Calculated properties

HISS predicts that rhombohedral Cd2HgZn2Se5 (11-20) in R3m (4.2 Å film) has a calculated electronic band gap of 3.03 eV.